{"formula": "Pt2AgZn", "sg": "Pmmm", "case": "biaxial ε∥ = +2%, (100) plane", "xc": "PET-MAD-S 1.6 (machine-learned potential)", "volume per atom [Å³ per atom]": 15.7}